{"formula": "bare Rh(111)", "case": "surface Rh atom (bonded to 9 Rh, and to N of the adsorbate; 0.1 Å above the adsorbate-free surface's top heavy atom; one of 3 alike) beside intact adsorbed NO, coverage 1.01 per nm²", "xc": "r²SCAN on r²SCAN+rVV10 geometries", "ground-state q_Bader(Rh) [e]": 0.11, "net Bader charge of the core-ionized rhodium atom, core-hole charge included [e]": -0.01}